Calculated properties

formula; theory; interface energy [J/m²]
film of potassium on gallium phosphide (110); DFT (r2SCAN); 0.0431
Nb on InAs(001); DFT (r2SCAN); -0.104
film of calcium on germanium(100); DFT (r2SCAN); -2.13
film of zirconium disilicide on beryllium telluride (110); DFT (r2SCAN); 0.719
film of beryllium on boron arsenide (001); DFT (r2SCAN); 1.72
film of hafnium on gallium phosphide (100); DFT (r2SCAN); -1.46
film of gadolinium disilicide on silicon(100); DFT (r2SCAN); 0.771
film of tantalum on zinc sulfide (110); DFT (r2SCAN); 0.0742